With RPBE//r2SCAN+rVV10, we obtain for the reaction H(g) → H(surface) on bare GaAs(110) following hydrogen adsorption, 4.4 × 10¹⁴ cm⁻² H added (A = 1.35 nm² per surface cell) (remark: r2SCAN+rVV10 missed its lab check on metals) a mean reaction energy (from zero up to this coverage) of -2.26 eV.
Calculations on a Ga atom (bonded to 4 O at 1.79 to 1.89 Å) in Ga-Zn-O in the amorphous phase (Ga:Zn at. ratio 2:1) (quenched sample no. 7, free of defects) with r2SCAN with semicore states (remark: such values missed their lab check; a learned potential made the glass) yield a quadrupole coupling C_Q of ⁷¹Ga of -15.3 MHz.